- the gas-phase protolysis Ir(acac)(CO)2 + (CH3)2NNH2 → Ir(CH3N(CH3)NH)(CO)2 + Hacac, Hacac: acetylacetone (enol), acac: acetylacetonate: ωB97X-D3(BJ) Ir–O bond distance (reacting bond, first reactant) 2.04 Å, MBO(Ir–O) for the reacting bond in the first reactant 0.94, q_Hirshfeld(Ir) in the first reactant 0.09 e, H–N interatomic distance for the bond undergoing reaction in the second reactant 1.01 Å, BO_Mayer(H–N) of the reacting bond in reactant 2 0.99